Computed values

According to LDA, a selenium substitutional on bromine (site 1 of 3) in orthorhombic Br4 Ga1 Na1 in Pnma (1 in 16) has a cell spin magnetic moment of 1 Bohr magnetons and a maximum atom-resolved spin moment of 0.371 Bohr magnetons.
At the r²SCAN level, a neutral phosphorus-site vacancy (site 3 of 4) in trigonal As3 In8 P4 Sb1 in P3m1 (48-atom cell) (remark: doubtful: the moment doesn't fit the electron count, so bands are partly filled on this k-mesh) shows a cell spin magnetic moment of 0.501 Bohr magnetons and a maximum atom-resolved spin moment of 0.045 Bohr magnetons.
According to HSE06+D3(BJ), neutral interstitial copper in trigonal Hf2 S3 Se3 Zr1 in P31m (27-atom cell) (remark: doubtful) has a cell spin magnetic moment of 0.000 Bohr magnetons and a maximum atom-resolved spin moment of 0.000 Bohr magnetons.
According to r²SCAN, a cobalt substitutional on gallium (4-fold site) in orthorhombic Ca2 Ga2 O5 in Ima2 (25% Co) has a cell spin magnetic moment of 4 Bohr magnetons and a maximum atom-resolved spin moment of 2.814 Bohr magnetons.
According to GGA-PBEsol, a potassium substitutional on strontium in tetragonal SrHfO3 in I4/mcm (1 in 6) (remark: doubtful: the moment doesn't fit the electron count, so bands are partly filled on this k-mesh) has a cell spin magnetic moment of 0.648 Bohr magnetons and a maximum atom-resolved spin moment of 0.049 Bohr magnetons.
According to r²SCAN+D3(BJ)-ATM, Zn substituting for Ga in Ga2Se2Te in I41md (1 in 16) (remark: doubtful: the moment doesn't fit the electron count, so bands are partly filled on this k-mesh) has a cell spin magnetic moment of 0.532 Bohr magnetons and a maximum atom-resolved spin moment of 0.157 Bohr magnetons.
According to mBEEF, a neutral Te-on-Li antisite (6-fold site) in Li2MnTeO6 in C2 (30-atom cell) has a cell spin magnetic moment of 10 Bohr magnetons and a maximum atom-resolved spin moment of 3.639 Bohr magnetons.
At the rVV10 level, P substituting for O (site 1 of 2) in Pb3O4 in P42/mbc (1 in 16) shows a cell spin magnetic moment of 0.999 Bohr magnetons and a maximum atom-resolved spin moment of 0.293 Bohr magnetons.